compound & case & functional & remark & singlet–triplet splitting E(S) − E(T) [kJ mol⁻¹] \\
\hline
gaseous RhO(hfac)(CO) & hfac: hexafluoroacetylacetonate & r2SCAN-D4//ωB97X-D3(BJ) & the singlet is spin-contaminated, so the true gap may be twice this & 32.3 \\
gaseous IrH(OH)Cl3 & - & PBE0-D3(BJ)//ωB97X-D3(BJ) & strong spin-orbit coupling is left out & 29.5 \\
gaseous Re(N(CH3)2)Cl4 & - & ωB97M-V//ωB97X-D3(BJ) & the singlet is spin-contaminated, so the true gap may be twice this; strong spin-orbit coupling is left out & 33.9 \\
gaseous Mo(OOH)I3 & - & r2SCAN-D4//ωB97X-D3(BJ) & the singlet is spin-contaminated, so the true gap may be twice this & 36.9 \\
gaseous RhHBrCl3 & - & ωB97M-V//ωB97X-D3(BJ) & the singlet is spin-contaminated, so the true gap may be twice this; a species has a lower, rearranged form & 5.0 \\
gaseous Rh(SiClF2)Cl2 & - & PBE0-D3(BJ)//ωB97X-D3(BJ) & - & 10.2 \\
gaseous Mo(OOH)Cl3 & - & PW6B95-D3(BJ)//ωB97X-D3(BJ) & the singlet is spin-contaminated, so the true gap may be twice this & 31.1 \\
gaseous IrHCl3I & - & ωB97M-V//ωB97X-D3(BJ) & the singlet is spin-contaminated, so the true gap may be twice this; strong spin-orbit coupling is left out & 5.1 \\